DFT results

| Crystal | System | Method | Remark | Result |
|---|---|---|---|---|
| α-quartz silica | nitrogen interstitial defect, charge -2, spin 1/2, about C1 symmetry, nucleus: N with 2 Si at 1.73 to 1.76 Å, part of the defect and with the most spin | PBEsol on HSE06 geometries | this charge is never the stable one | a_iso(¹⁴N) 14.9 MHz; nitrogen-14 anisotropic hyperfine parameter (A∥ − a)/2 31.2 MHz; C_Q(¹⁴N) 3.90 MHz; local spin population from Voronoi analysis 0.658 electrons |
| lanthanum on zirconium's site in a stack of monoclinic ZrO₂(010) sandwiched between TiN(001) electrodes with 5.5 more oxygen atoms per nm² | 2.8 Å off the electrode's outermost plane at interface 1, site: 7 O, 9.2×10¹³ per cm² | HSE06 | one site in one model | electrons donated by the defect to the electrode (Bader) -0.24; Q_Bader(La) 2.20 e |
| gas-phase reaction HCl + SiH(NH2)3 → H2 + SiCl(NH2)3 | second reactant: a molecular model of a hydride on nitride; surface modeled: silicon nitride | ωB97M-V//ωB97X-D3(BJ) | not checked against measurements | H(TS) − H(separated reactants) at 298 K on the singlet (S = 0) surface 86.6 kJ/mol |
| Sb substituted at the Ti position in non-crystalline Ti₄₂C₁₇N₄₁ | unweighted average over sites | r2SCAN | a learned potential made the glass | Bader partial charge of antimony 1.41 e; Bader atomic volume of Sb 15.5 Å^3; Sb magmom 0.0 Bohr magnetons; d_NN of Sb 2.06 Å |